PH3 adsorbed on bare RuO2(110), coverage 0.85 per nm², intact by vdW-DF2 (remark: at best metastable, as a reacted form is lower in r2SCAN+rVV10) -> shortest interfacial P-Ru bond, adsorbate P to substrate Ru 2.44 angstrom